Calculated properties

DFT (PBEsol) gives tetragonal BaTiO₃ an energy relative to the R3m structure of 1.34 meV/atom.
SCAN gives moissanite-6H (SiC) (input structure in space group P63mc) (remark: doubtful: it includes the strain energy of another functional's geometry) an energy relative to the R3m structure of -1.73 meV/atom.
PET-OMAD-S (machine-learned potential) gives GeSe (F-43m) an energy relative to the R3m structure of 325.4 meV/atom.
r2SCAN+D3(BJ) predicts that 4Hc-TaSe₂ has an energy relative to the R3m structure of 1.22 meV/atom.
SevenNet-l3i5 (machine-learned potential) gives rhombohedral BiMnO₃ (No. 161) (remark: doubtful: it includes the strain energy of another functional's geometry) an energy relative to the R3m structure of -33.04 meV/atom.
DFT (PBE) predicts that sphalerite (ZnS) has an energy relative to the R3m structure of -0.95 meV/atom.
PET-OMAD-S (machine-learned potential) predicts that cubic BiSb (No. 216) has an energy relative to the R3m structure of 335.7 meV/atom.
TPSS predicts that tetragonal LiNbO₃ (No. 99) (remark: doubtful: it includes the strain energy of another functional's geometry) has an energy relative to the R3m structure of -14.57 meV/atom.
PET-OMat-S (machine-learned potential) gives 2H-Si₀.₅Ge₀.₅ an energy relative to the R3m structure of 11.67 meV/atom.
DFT (PBEsol) gives orthorhombic MgAl₂O₄ (No. 74) an energy relative to the R3m structure of -3.31 meV/atom.
optB86b-vdW gives rhombohedral GeSb₂S₄ (No. 166) (remark: doubtful: it includes the strain energy of another functional's geometry) an energy relative to the R3m structure of 181.4 meV/atom.
rev-vdW-DF2 gives tetragonal ordered Cd₀.₅Zn₀.₅Se (No. 115) an energy relative to the R3m structure of -10.14 meV/atom.
PBEsol+D3(BJ) gives hexagonal InSe (No. 194) (remark: doubtful: it includes the strain energy of another functional's geometry) an energy relative to the R3m structure of 11.19 meV/atom.
DFT (PBE) gives tetragonal ordered PbS₀.₅Se₀.₅ (No. 123) an energy relative to the R3m structure of -171.0 meV/atom.
MACE-MPA-0 (machine-learned potential) predicts that ReTe2 (Pa-3) (remark: doubtful: it includes the strain energy of another functional's geometry) has an energy relative to the R3m structure of -21.21 meV/atom.
SevenNet-l3i5 (machine-learned potential) predicts that tetragonal SrTiO₃ (No. 99) has an energy relative to the R3m structure of 0.20 meV/atom.
DFT (r2SCAN) gives tetragonal PbTiO₃ (No. 99) (remark: doubtful: it includes the strain energy of another functional's geometry) an energy relative to the R3m structure of -4.53 meV/atom.